Computed values

[r²SCAN+rVV10] K2Pt(SH)6 (P-3): size of the H NMR quadrupolar coupling CQ = 0.141 MHz, highest-frequency H NQR line = 0.109 MHz, Vzz(S) = -18.9 ×10²¹ V/m², asymmetry parameter of the electric field gradient at S = 0.63, size of the S NMR quadrupolar coupling CQ = 31.7 MHz, highest-frequency S NQR line = 16.9 MHz
[r²SCAN] Mo-Cr compound MoCr2 (Cmcm): mean atomic volume = 13.6 Å3/atom